We ran DFT (r2SCAN) on Sr₆RhAu₂ (P2₁/c) and found that its average Bader charge of Sr is 1.05 e, its average Bader charge of Rh is -2.32 e and its average Bader charge of Au is -1.99 e.